First-principles data

## C₆H₁₀N₈O₁₂Sr [C2/c]
r2SCAN+rVV10 results
calculated energy band gap: 2.23 eV

## AgPd₃Mg₄ [R3̄m]
r2SCAN meta-GGA results
reflectance at 450 nm: 47 %
reflectance at 550 nm: 66 %
reflectance at 633 nm: 83 %
reflectance at 650 nm: 86 %

## Pd₇W [I4/mmm]
r2SCAN meta-GGA results
color coordinate L*: 84
CIELAB a*: 2
CIELAB b*: 1
CIELAB chroma C*: 2

## CdAg₂Br₂Cl₂ [Pmn2₁]
r2SCAN + spin-orbit coupling results
r2SCAN gap with SOC: 2.03 eV

## Cd₂SrGe₂ [I4/mmm]
r2SCAN meta-GGA results
unscreened Drude plasma energy: 3.91 eV
minimum principal-axis bare plasma energy ħω_p,min: 3.67 eV
energy of the lowest plasmon mode: 10.93 eV
solar-weighted absorptance of an optically thick sample: 49 %
daylight transmittance of a 10 nm film: 25 %
hyperbolic window width: 0.00 eV

## AuPd₃Sr₂ [R3̄m]
r2SCAN meta-GGA results
worst-axis ρ0λ: 22.5 ×10⁻¹⁶ Ω m²

## Sr2Pd6InSb [C2/m]
r2SCAN meta-GGA results
nearest-neighbour bond length d(Pd–Sb): 2.61 Å
nearest-neighbour bond length d(Pd–In): 2.66 Å
nearest-neighbour bond length d(Sr–Pd): 3.28 Å

## Mg4SnGe [P4/mmm]
r2SCAN shifted to the HSE06 gap results
calculated onset energy in excess of the band gap Eg: 1.30 eV
photon energy hν at the 10 per micron onset of direct absorption: 2.14 eV
direct absorption coefficient at 589 nm: 9.7 per μm
ideal solar cell efficiency for a 0.5 μm thick absorber with direct absorption only: 2.6 %